First-principles data

According to r2SCAN+rVV10, a single Mo adatom at a close-packed step of V(110) (remark: this method missed its lab check on barriers; the adatom is metastable, as it's lower once it enters or rearranges the surface; the program warned about an electronic state) has a migration barrier along the step bottom, by hopping of 0.247 eV.